DFT results

rock-salt ScSe [Fm-3m]
functional: r2SCAN meta-GGA
intrinsic resistivity at 300 K: 66.6 μΩ-cm

SnCdSe$_3$ [C222$_1$, #20]
functional: r2SCAN+rVV10
net magnetization: 0.00 μ_B/atom